DFT results

revPBE0 run on Ga4BAs5 [I-4m2], -2% uniaxial strain along [100] finished: calculated lowest direct bandgap = 1.765 eV, strain energy Es = 3.767 meV/atom, uniaxial stress (+ tensile, − compressive) = -2.898 GPa
r2SCAN meta-GGA run on ordered Mg₀.₇₅Zn₀.₂₅Se [P-43m, cubic] finished: CBM effective mass = 0.20 m0
rVV10 run on ordered SnS₀.₅Te₀.₅ [Pmn2₁, orthorhombic] finished: E_f = -0.42 eV per atom
GGA-PBEsol run on Pb₃CdS₂Se₂ [R-3m, rhombohedral] finished: CBM effective mass = 0.21 m0
r2SCAN meta-GGA run on SrLaRu₂Sn₂ [P4mm, tetragonal] finished: E_f = -0.50 eV per atom
HSE06 hybrid DFT run on CdCo₂O₃ [P3m1, trigonal] (remark: not the ground state) finished: E_f = -1.31 eV per atom
GLLB-SC run on InAlN2 [P3m1], at 4 GPa finished: calculated VBM–CBM gap = 2.12 eV; vs lab value: Al0.5In0.5N (alloy, wurtzite, P63mc): optical gap = 2.56 eV (film, sputtered on sapphire, degenerate n-type 10^20-10^21 cm-3, Burstein-Moss shifted)
r2SCAN meta-GGA run on BeCd₄Te₅ [I-4, tetragonal], under an applied pressure of 2 GPa finished: static εr = 10.1
r2SCAN meta-GGA run on ScAgZnAl [F-43m, cubic], lattice fixed to that of ScCuZnAl finished: lowest optical phonon frequency at Γ (imaginary shown as negative) = 147.1 cm^-1, λ = 0.259, electron MFP at 300 K = 12.88 nm
optPBE-vdW run on Hf₃Se₄Te₂ [C2/m, monoclinic] finished: E_f = -1.19 eV per atom
HSE06 hybrid DFT run on LaMnSbO₆ [P312, trigonal] finished: calculated VBM–CBM gap = 4.09 eV
SevenNet-l3i5+D3(BJ) (machine-learned potential) run on SbPO₂F₆ [P-1, triclinic] finished: E_f = -2.32 eV per atom